Simulation summary

Al₈Rh (I4/mmm, No. 139), (101) face, 10.7 Å film / r²SCAN / mean distance to the nearest neighbour 2.654 Å / distance between the film's outermost nuclei 9.350 Å / shortest distance between two atoms 2.589 Å
ZnMoN2 (P63/mmc), (11-20) surface, 4.3 Å film / r²SCAN / mean distance to the nearest neighbour 1.883 Å / distance between the film's outermost nuclei 3.239 Å / shortest distance between two atoms 1.836 Å
CaAlSiN3 (P21), (100) surface, 14.7 Å film / HSE06 / mean distance to the nearest neighbour 1.863 Å / distance between the film's outermost nuclei 13.26 Å / shortest distance between two atoms 1.716 Å
Cr2Mn, (0001) film, about 12 Å thick ({111} on the underlying cubic axes), with W for the outermost Cr / PBEsol / mean distance to the nearest neighbour 2.398 Å / height between the outermost atoms 11.39 Å / distance from a replaced site to the nearest atom of the rest of the film 2.404 Å
SnTeS4 (C2/m), sheet, 5 layers / HSE06+D3 / mean distance to the nearest neighbour 2.579 Å
half-Heusler SnCoTa, (110) face, 4.2 Å film / r²SCAN / mean distance to the nearest neighbour 2.403 Å / distance between the film's outermost nuclei 2.701 Å / shortest distance between two atoms 2.273 Å
InPt₂Ba (P6₃/mmc, No. 194), (101̄0) face, 12.0 Å film / r²SCAN / mean distance to the nearest neighbour 2.808 Å / distance between the film's outermost nuclei 10.44 Å / shortest distance between two atoms 2.635 Å
Ce₂SeF₄ (R3̄m, No. 166), (101̄1) face, 3.5 Å film / PBEsol / mean distance to the nearest neighbour 2.263 Å / distance between the film's outermost nuclei 5.234 Å / shortest distance between two atoms 2.014 Å
Sc₃SeS₂ (Immm, No. 71), (100) face, 7.4 Å film / r²SCAN / mean distance to the nearest neighbour 2.541 Å / distance between the film's outermost nuclei 5.946 Å / shortest distance between two atoms 2.458 Å
Ag₂RhZr (I4/mmm, No. 139), (100) face, 5.7 Å film / r²SCAN / mean distance to the nearest neighbour 2.704 Å / distance between the film's outermost nuclei 4.089 Å / shortest distance between two atoms 2.573 Å
gamma-FeLiO₂, (001) face, 4.1 Å film / r²SCAN / mean distance to the nearest neighbour 2.018 Å / distance between the film's outermost nuclei 2.324 Å / shortest distance between two atoms 1.995 Å
GeSbTe₃ (P2₁/m, No. 11), atomically thin sheet, 2 layers / r2SCAN+rVV10 / mean distance to the nearest neighbour 2.867 Å / height between the outermost atoms 17.73 Å / mean spacing of the layers 10.41 Å
Ni₂PdCo (P6̄m2, No. 187), (112̄0) face, 6.4 Å film / PBEsol / mean distance to the nearest neighbour 2.399 Å / distance between the film's outermost nuclei 5.482 Å / shortest distance between two atoms 2.320 Å
PdSrSb, (112̄0)-oriented slab, about 9 Å thick (on the ordered crystal's own axes), with Bi for the outermost Sb / PBEsol / mean distance to the nearest neighbour 2.803 Å / height between the outermost atoms 7.585 Å / distance from a replaced site to the nearest atom of the rest of the film 2.684 Å
RhPt3Sb8 (R-3), (0001) surface, 7.4 Å film / r²SCAN / mean distance to the nearest neighbour 2.666 Å / distance between the film's outermost nuclei 5.943 Å / shortest distance between two atoms 2.650 Å
ScGe (Pnma, No. 62), (001) face, 8.1 Å film / r²SCAN / mean distance to the nearest neighbour 2.654 Å / distance between the film's outermost nuclei 7.086 Å / shortest distance between two atoms 2.546 Å